Calculations on Zr2As3Se (space group P4mm) with DFT-r2SCAN yield a minimum over directions of the r2SCAN phonon-limited resistivity ρ at room temperature of 14.44 μΩ-cm, a r2SCAN electrical resistivity anisotropy ratio (max/min) of 16.54, a phonon-limited resistivity at 77 K from the Ziman formula (r2SCAN) of 3.10 μΩ-cm, a phonon-limited (1/ρ)(dρ/dT) at room temperature from r2SCAN of 0.364 % per K, a r2SCAN Drude scattering time τ at room temperature of 10.1 fs and a Drude plasma frequency calculated with r2SCAN of 4.81 eV.
With phonons at Γ and the response to a field (r²SCAN+rVV10), we obtain for Sb3ScTe6 (space group No. 166) (temperature: 900, carriers: electrons, doping: 19) an AMSET input static dielectric constant ε0 of 55.0 and an effective polar phonon energy of 16 meV.
With isotropic Eliashberg theory in r²SCAN, we obtain for ordered Sr0.5Ca0.5Zn (space group No. 26) an isotropic Migdal–Eliashberg critical temperature of 0.2 K.
Calculations on As2Mn3O8 (space group No. 14) with Boltzmann equation in the hybrid HSE06 yield a mean fractional phonon linewidth ⟨Γ/ω⟩ at room temperature from HSE06 of 15.5 %.